rSCAN predicts that Sc2Pt4SiGe (space group #38) (remark: doubtful: it includes the strain energy of another functional's geometry) has an E_f of -1.12 eV atom⁻¹.

r²SCAN gives the Ca3Au9Sn2 (010) surface (space group #12) (10.4-Å-thick slab) an average nearest-neighbor distance of 2.823 Å, a slab thickness d between the centres of the outermost atoms of 9.241 Å and a closest atom–atom distance of 2.677 Å.

r²SCAN gives Sr2NH (strontium nitride hydride) (space group #166) an E_f of -0.77 eV atom⁻¹.

vdW-DF-C09 gives the (001) surface of PtCu3Zn (space group C2/m) (16.5 Å film) a mean density of states in a window of roughly ±0.2 eV centred on EF of 0.340 states/eV per atom.

EAM (force field) gives Co2PdNi4 (space group #160) an average volume per atom of 11.7 A^3/atom.

r²SCAN gives Ge substituting for S (site 2 of 3) in Cu2CdSiS4 (space group Pmn21) (1 in 16) a calculated widest band gap in the vicinity of the Fermi level of 0.803 eV and a calculated energy gap between occupied and unoccupied states of 0.160 eV. Experimentally, undoped Cu2CdSiS4 (orthorhombic, Pmn21) has a band gap of 2.45 eV.

PET-OMAD-S (machine-learned potential) gives the Hf6In2N (0001) surface (space group #164) (20.4-Å-thick slab) a surface energy of 1.73 J/m^2.

GGA-PBEsol gives the RbNaHgF6 (11-20) surface (space group #149) (8.8-Å-thick slab) an ionization energy of 7.67 eV.